Simulation summary

With r2SCAN, we obtain for a (010)-oriented surface of Nb2Se4V (C2/m, No. 12) (6.9 Å film) (remark: not the ground state) a surface energy per unit area of 0.90 J/m^2.
Calculations on a (100)-oriented surface of Cu7GaSi2 (I4/mmm, No. 139) (5.9 Å film) with r2SCAN (remark: doubtful: the cells may differ in a second way, such as a distortion that only some of them made, so their differences needn't come from the stated change) yield a surface energy per unit area of 1.26 J/m^2.
With HSE06, we obtain for a (101)-oriented surface of Al4GePt (P4/mmm, No. 123) (10.3 Å film) (remark: doubtful: it includes the strain energy of another functional's geometry) a surface energy per unit area of 0.95 J/m^2.
With HISS, we obtain for a (110)-oriented surface of Ag2V3 (I4/mmm, No. 139) (8.5 Å film) (remark: doubtful: it includes the strain energy of another functional's geometry) a surface energy per unit area of 1.70 J/m^2.
With rev-vdW-DF2, we obtain for a (100)-oriented surface of Ag3W5 (Immm, No. 71) (8.3 Å film) (remark: doubtful: it includes the strain energy of another functional's geometry) a surface energy per unit area of 2.70 J/m^2.
With HSE06, we obtain for the (010) surface of Pb4SnSe2Te3 (Cm) (6.7 Å film) a surface energy per unit area of 0.37 J/m^2.
With LDA, we obtain for a (001)-oriented surface of Pt2Ta (I4/mmm, No. 139) (16.8 Å film) a surface energy per unit area of 2.74 J/m^2.
Calculations on a (110)-oriented surface of Ni2Ti3W (P4/mmm, No. 123) (8.7 Å film) with r2SCAN yield a surface energy per unit area of 2.23 J/m^2.
With SCAN+rVV10, we obtain for a (110)-oriented surface of B2Ni3Pd (Fmm2, No. 42) (3.7 Å film) (remark: doubtful: it includes the strain energy of another functional's geometry) a surface energy per unit area of 2.22 J/m^2.
With PBEsol, we obtain for a (001)-oriented surface of Pt8Te (I4/mmm, No. 139) (4.0 Å film) a surface energy per unit area of 1.82 J/m^2.
Calculations on a (010)-oriented surface of NiPt2Si3Ti3 (Imm2, No. 44) (12.2 Å film) with r2SCAN yield a surface energy per unit area of 2.23 J/m^2.
With r2SCAN, we obtain for the (010) surface of K2HgTe2 (C2/m) (3.5 Å film) a surface energy per unit area of 0.15 J/m^2.
With MACE-MPA-0 (machine-learned potential), we obtain for the (010) surface of TaNb2Mo2Si10 (Fmmm) (8.0 Å film) a surface energy per unit area of 2.13 J/m^2.
Calculations on the (110) surface of Ru2Co2NiSi10 (C2/m) (9.1 Å film) with r2SCAN yield a surface energy per unit area of 1.84 J/m^2.
Calculations on a (110)-oriented surface of AuCuInTi (F-43m, No. 216) (6.8 Å film) with HSE06 (remark: doubtful: it includes the strain energy of another functional's geometry) yield a surface energy per unit area of 1.31 J/m^2.
With HSE06, we obtain for a (11-20)-oriented surface of Al3Rh (P6_3/mmc, No. 194) (8.5 Å film) (remark: doubtful: it includes the strain energy of another functional's geometry) a surface energy per unit area of 1.35 J/m^2.